First-principles data

HSE06@PBE run on ordered In0.5Ga0.5P0.5As0.5(0 1 0) slab in #8, 6.2 Å film finished: theoretical electronic band gap = 1.09 eV
PW91 run on PbSiC2(11-20) slab in #156, 3.4 Å film finished: specific surface energy = 0.91 J m⁻²